hydroxylated (0001) surface of α-Al₂O₃ with a bridging OH density of 15.3 nm⁻², reaction O-H* + HfI4 → O-HfI3* + HI (first ligand exchange), 1.37 nm² slab cell / r2SCAN+rVV10 (remark: this method missed its lab check on barriers; a lower path may exist) / E_TS − E(separated reactants): -1.11 eV / energy barrier of the reverse surface reaction, from adsorbed products: 0.81 eV